First-principles data

compound, case, theory, remark, result
the reaction CH2NHC* → CHNHC* + H* on Ru(10-11), -, harmonic transition-state theory on optB88-vdW//rev-vdW-DF2, the same calculation in rev-vdW-DF2 missed its lab check on barriers, log10 kf(200 °C) in s⁻¹ 9.1; log10 kf(300 °C) in s⁻¹ 9.8; log10 kf(400 °C) in s⁻¹ 10.3; log10 of the backward rate constant in site⁻¹ s⁻¹ at 300 °C and unit coverages 7.2
the reaction Rh(cyclo[CCH2CH2CHCHCH2CH2CH])(EtCp)* → Rh(EtCp)* + cyclo[CCH2CH2CHCHCH2CH2CH]* on Rh(211), -, harmonic transition-state theory on RPBE//rev-vdW-DF2, the saddle is mainly another motion than the bond's breaking, log10 kf(200 °C) in s⁻¹ 3.0; log10 kf(300 °C) in s⁻¹ 4.7; log10 kf(400 °C) in s⁻¹ 5.9; log10 of the backward rate constant in site⁻¹ s⁻¹ at 300 °C and unit coverages -4.3
surface reaction CH₂OH_ads → HCHO_ads + H_ads on single-crystal Mo(111), -, harmonic transition-state theory on r²SCAN+rVV10//rev-vdW-DF2, the same calculation in rev-vdW-DF2 missed its lab check on barriers, log10 kf(200 °C) in s⁻¹ 9.6; log10 kf(300 °C) in s⁻¹ 10.2; log10 kf(400 °C) in s⁻¹ 10.6; log10 of the backward rate constant in site⁻¹ s⁻¹ at 300 °C and unit coverages 0.4
CHOH(ads) → CH(ads) + OH(ads) on γ-TiAl(110) with Al termination, -, harmonic transition-state theory on r²SCAN+rVV10//rev-vdW-DF2, the same calculation in rev-vdW-DF2 missed its lab check on barriers; the slab's lower magnetic state isn't used, log10 kf(200 °C) in s⁻¹ 12.7; log10 kf(300 °C) in s⁻¹ 12.8; log10 kf(400 °C) in s⁻¹ 12.8; log10 of the backward rate constant in site⁻¹ s⁻¹ at 300 °C and unit coverages -7.5
surface reaction O₃_ads → O₂_ads + O_ads on single-crystal Ni(111), -, harmonic transition-state theory on RPBE//rev-vdW-DF2, "a stray imaginary mode, so a lower structure may lie near; it probably has a faster way to split; no saddle, as the path falls straight to the products", log10 kf(200 °C) in s⁻¹ 9.7; log10 kf(300 °C) in s⁻¹ 10.2; log10 kf(400 °C) in s⁻¹ 10.5
the reaction IrCp(CO)* → Ir(Cp)* + CO* on Ir(211), -, harmonic transition-state theory on RPBE//rev-vdW-DF2, -, log10 kf(200 °C) in s⁻¹ 7.5; log10 kf(300 °C) in s⁻¹ 8.5; log10 kf(400 °C) in s⁻¹ 9.2; log10 of the backward rate constant in site⁻¹ s⁻¹ at 300 °C and unit coverages 1.6
"ligand dissociation step Al(L)Cl* → AlCl* + L* (L = N,N'-dimethylacetamidinate) on the Al/Ir-terminated IrAl(110) slab", "Me-amd: N,N'-dimethylacetamidinate", harmonic transition-state theory on RPBE//rev-vdW-DF2, -, log10 kf(200 °C) in s⁻¹ 10.2; log10 kf(300 °C) in s⁻¹ 10.6; log10 kf(400 °C) in s⁻¹ 10.9; log10 of the backward rate constant in site⁻¹ s⁻¹ at 300 °C and unit coverages 9.4
dissociation of adsorbed CH₃CCH₂ into adsorbed CH₃CCH and H on the Co/Si-terminated CoSi(100) surface, -, harmonic transition-state theory on RPBE//rev-vdW-DF2, -, log10 kf(200 °C) in s⁻¹ 1.2; log10 kf(300 °C) in s⁻¹ 3.3; log10 kf(400 °C) in s⁻¹ 4.7; log10 of the backward rate constant in site⁻¹ s⁻¹ at 300 °C and unit coverages 8.2
CH₂CH* decomposition to CH₂* + CH* on an Si-terminated IrSi(011) slab with axes labelled so that b < a < c, -, harmonic transition-state theory on r²SCAN+rVV10//rev-vdW-DF2, the same calculation in rev-vdW-DF2 missed its lab check on barriers, log10 kf(200 °C) in s⁻¹ -3.5; log10 kf(300 °C) in s⁻¹ -0.6; log10 kf(400 °C) in s⁻¹ 1.5; log10 of the backward rate constant in site⁻¹ s⁻¹ at 300 °C and unit coverages 6.2
the reaction Al(CH3)BrCl* → Al(CH3)Cl* + Br* on Al-terminated Al3Ti(110), -, harmonic transition-state theory on r²SCAN+rVV10//rev-vdW-DF2, the same calculation in rev-vdW-DF2 missed its lab check on barriers, log10 kf(200 °C) in s⁻¹ 11.0; log10 kf(300 °C) in s⁻¹ 11.3; log10 kf(400 °C) in s⁻¹ 11.5; log10 of the backward rate constant in site⁻¹ s⁻¹ at 300 °C and unit coverages 12.2; log10 of the reaction probability per incident gas molecule at 300 °C 0.0
Langmuir–Hinshelwood step CoCl* + H* → Co* + HCl* on Si-terminated CoSi₂(111), -, harmonic transition-state theory on rev-vdW-DF2, this method missed its lab check on barriers, "log10(kf/s⁻¹) at 200 °C, per site at unit coverages 0.5; log10(kf/s⁻¹) at 300 °C, per site at unit coverages 2.8; log10(kf/s⁻¹) at 400 °C, per site at unit coverages 4.5; log10 of the backward rate constant in site⁻¹ s⁻¹ at 300 °C and unit coverages 10.8"
dissociation of adsorbed CH₃CCC(CH₃)O into adsorbed CH₃CCCCH₃ and O on the Al/Ni-terminated NiAl(110) surface, -, harmonic transition-state theory on rev-vdW-DF2, this method missed its lab check on barriers, log10 kf(200 °C) in s⁻¹ 4.1; log10 kf(300 °C) in s⁻¹ 5.6; log10 kf(400 °C) in s⁻¹ 6.7; log10 of the backward rate constant in site⁻¹ s⁻¹ at 300 °C and unit coverages 3.0; log10 of the reaction probability per incident gas molecule at 300 °C 0.0
WO₂Cl₂ + Al → WO₂Cl + AlCl reaction with all species adsorbed on W(110), -, harmonic transition-state theory on r²SCAN+rVV10//rev-vdW-DF2, "the same calculation in rev-vdW-DF2 missed its lab check on barriers; a pose with a barely broken bond is lower; the barrier may be too low, as DFT didn't follow the whole path", "log10(kf/s⁻¹) at 200 °C, per site at unit coverages 9.2; log10(kf/s⁻¹) at 300 °C, per site at unit coverages 9.9; log10(kf/s⁻¹) at 400 °C, per site at unit coverages 10.3"
reaction TaBr₅* + SiI₃* → TaBr₄* + SiBrI₃* on the Si-terminated TaSi₂(101̄2) surface, -, harmonic transition-state theory on rev-vdW-DF2, "this method missed its lab check on barriers; the barrier may be far too high, as the path may not begin at the reactant's lowest pose; only an estimate, as no saddle converged", "log10(kf/s⁻¹) at 200 °C, per site at unit coverages 0.9; log10(kf/s⁻¹) at 300 °C, per site at unit coverages 3.0; log10(kf/s⁻¹) at 400 °C, per site at unit coverages 4.5; log10 of the backward rate constant in site⁻¹ s⁻¹ at 300 °C and unit coverages 8.4"
"loss of one Br atom from adsorbed SiH₃Br to the surface, forming SiH₃* and Br*, on Si-terminated Mo₃Si(110)", -, harmonic transition-state theory on rev-vdW-DF2, this method missed its lab check on barriers; it probably has a faster way to split, log10 kf(200 °C) in s⁻¹ 11.2; log10 kf(300 °C) in s⁻¹ 11.5; log10 kf(400 °C) in s⁻¹ 11.6; log10 of the backward rate constant in site⁻¹ s⁻¹ at 300 °C and unit coverages 10.4; log10 of the reaction probability per incident gas molecule at 300 °C 0.0
dissociation of MoO₂Br* into MoO₂* and Br* on Si-terminated hexagonal MoSi₂(101̄1), -, harmonic transition-state theory on RPBE//rev-vdW-DF2, -, log10 kf(200 °C) in s⁻¹ 4.9; log10 kf(300 °C) in s⁻¹ 6.2; log10 kf(400 °C) in s⁻¹ 7.1
reaction Ta((CH3)3CNH)(NH2)* → Ta((CH3)3CN)(NH2)* + H* on N-terminated ε-TaN(10-11), -, harmonic transition-state theory on r²SCAN+rVV10//rev-vdW-DF2, "the same calculation in rev-vdW-DF2 missed its lab check on barriers; the barrier may be too low, as DFT didn't follow the whole path", log10 kf(200 °C) in s⁻¹ 7.8; log10 kf(300 °C) in s⁻¹ 8.9; log10 kf(400 °C) in s⁻¹ 9.7; log10 of the backward rate constant in site⁻¹ s⁻¹ at 300 °C and unit coverages -3.2
"loss of one H atom from adsorbed CH₃N(CH₂)CHCH(CH₃)O to the surface, forming CH₃CH(O)CHN(CH₂)CH₂* and H*, on Si-terminated NiSi₂(111)", -, harmonic transition-state theory on r²SCAN+rVV10//rev-vdW-DF2, "the same calculation in rev-vdW-DF2 missed its lab check on barriers; the barrier may be too low, as DFT didn't follow the whole path", log10 kf(200 °C) in s⁻¹ 4.6; log10 kf(300 °C) in s⁻¹ 5.9; log10 kf(400 °C) in s⁻¹ 6.9; log10 of the backward rate constant in site⁻¹ s⁻¹ at 300 °C and unit coverages 5.6
H* + W(CH₃)₂* → CH₄* + W(CH₃)* on Si-terminated tetragonal WSi₂(112), -, harmonic transition-state theory on r²SCAN+rVV10//rev-vdW-DF2, the same calculation in rev-vdW-DF2 missed its lab check on barriers; a much lower path may exist, "log10(kf/s⁻¹) at 200 °C, per site at unit coverages -1.8; log10(kf/s⁻¹) at 300 °C, per site at unit coverages 1.0; log10(kf/s⁻¹) at 400 °C, per site at unit coverages 2.9; log10 of the backward rate constant in site⁻¹ s⁻¹ at 300 °C and unit coverages 1.8"
"elementary step *SiI₃N(C(CH₃)(NCH(CH₃)₂))(CH(CH₃)₂) → *iPr-amd + *SiI₃ on δ-Ni₂Si(100) (Ni-terminated, axes b < a < c)", "iPr-amd: N,N'-diisopropylacetamidinate", harmonic transition-state theory on optB88-vdW//rev-vdW-DF2, "the same calculation in rev-vdW-DF2 missed its lab check on barriers; a lower, chelated state may have been missed; the path may rise further; only an estimate, as no saddle converged; further bonds break past the saddle", log10 kf(200 °C) in s⁻¹ 11.6; log10 kf(300 °C) in s⁻¹ 11.7; log10 kf(400 °C) in s⁻¹ 11.8
Al–I scission step Al(C5H7O2)I* → Al(C5H7O2)* + I* (C5H7O2 = acetylacetonate) on Al/Sc-terminated Al₃Sc(111), acac: acetylacetonate, harmonic transition-state theory on optB88-vdW//rev-vdW-DF2, the same calculation in rev-vdW-DF2 missed its lab check on barriers, log10 kf(200 °C) in s⁻¹ 9.3; log10 kf(300 °C) in s⁻¹ 10.1; log10 kf(400 °C) in s⁻¹ 10.7; log10 of the backward rate constant in site⁻¹ s⁻¹ at 300 °C and unit coverages 10.9